Simulation summary

Crystal  Space group  Theory  Bulk elastic modulus [GPa]
Ni3Co3FeMn  P4mm  MACE-MPA-0 (machine-learned potential)  173
Al2GaPt2  P3m1  PET-OMat-S (machine-learned potential)  145
Ni3Si  Pm-3m  GGA-PBEsol  241
Hf2LaKO6  P4/mmm  GGA-PBEsol  179
Ru2SrBaO6  P4/mmm  SevenNet-l3i5 (machine-learned potential)  161
Al5P2As3  R3m  PET-OMat-S (machine-learned potential)  72
ZrSrBaGeO6  F-43m  MACE-MPA-0 (machine-learned potential)  153
NiTaSi2  Pmm2  PET-OMat-S (machine-learned potential)  164